{"formula": "Ga3In2As4Sb", "sg": "#119", "xc": "HISS+SOC", "calculated width of the largest electronic gap close to EF [eV]": 0.529, "calculated HOMO-LUMO gap [eV]": 0.529}
{"formula": "Sn3GeSe4", "sg": "Pm", "case": "Te substituting for Se (site 1 of 4), 1 in 16", "xc": "rVV10", "calculated width of the largest electronic gap close to EF [eV]": 0.544, "calculated HOMO-LUMO gap [eV]": 0.544}